Simulation summary

BaSi₂Se₅ [Fd3̄m] / r2SCAN+rVV10 with independent particles and HSE06's gap / polarization-dependent absorption edge shift 0.00 eV / absorption coefficient at 589 nm 0.00 per μm
Be(N3)2 [P42/m] / r2SCAN, of the electrons alone, at long wavelengths / birefringence magnitude 0.284 / refractive index 1.642
Fe₃Mn₂Th [P6mm] / DFT-r2SCAN / crystal density 8.83 g/cm3 / E_hull (compound itself excluded from the hull) 75 meV/atom / E_coh per atom 4.34 eV/atom / total DOS at the Fermi energy 0.95 per eV per atom
Ag₂KSbS₄ [I4̄2m] / DFT-r2SCAN / DOS effective mass of electrons mde 0.27 mₑ / m*e along the lightest axis 0.27 mₑ / maximum directional electron effective mass 0.32 mₑ / energy of the next band above the CBM at the same k-point, relative to the CBM 2.23 eV / DOS effective mass md* for holes 0.67 mₑ / minimum eigenvalue of the hole effective-mass tensor 0.59 mₑ
In2TeSe2 [P3m1] / DFT-r2SCAN / maximum eigenvalue of the hole effective-mass tensor 1.29 mₑ / DOS effective mass md* for holes 6.71 mₑ / energy separation between the highest and second-highest valence bands at the VBM k-point 0.47 eV / minimum VB1–VB2 splitting over states near the VBM 0.00 eV / mean in-plane effective mass of holes mh* 1.29 mₑ
α-magnesium dichloride [R3̄m] / r2SCAN+rVV10 / highest zone-centre vibrational wavenumber excluding the longitudinal-optical (LO) shift 350 cm-1 / dominant Raman peak position (120–400 cm⁻¹ window) 247 cm-1 / Raman efficiency of the most intense line between 120 and 400 cm⁻¹ 96.9 10⁻⁹ per cm and steradian / differential Raman cross-section per unit volume summed over all non-LO lines between 120 and 400 cm⁻¹ 103.9 10⁻⁹ per cm and steradian / area of the most intense Raman band in the 120–400 cm⁻¹ range as a percentage of the full-spectrum area 93 %
Al₃CuMg₃Si₂ [P6̄2m] / DFT-r2SCAN / ΔHf -0.1 eV/atom
NbGa3 [I4/mmm] / linear response in PBEsol / electron-phonon coupling constant 0.12